When the gas-phase dissociative ionization e⁻ + iBu → C3H6⁺ + CH3 + 2 e⁻ (parent molecule: isobutyl radical) is calculated with B2GP-PLYP-D3(BJ)//ωB97X-D3(BJ) (remark: not checked against measurements), the minimum energy thermochemically required for the reaction at 0 K is 10.37 eV.

When the reaction GeH4 → GeH3* + H* (with the H going to the surface's O) on amorphous Al2O3 with 7.2 OH/nm² (in-plane cell area 1.11 nm²) is calculated with r2SCAN+rVV10 (remark: one patch of a glass that a learned potential made; the slab has a lower form), the Bader net atomic charge of the reacting Al at the saddle point is 2.56 e, the Bader net atomic charge of the reacting O at the saddle point is -1.56 e, the Bader net atomic charge of the reacting Ge at the saddle point is 0.59 e and the Bader net atomic charge of the reacting H at the saddle point is 0.35 e.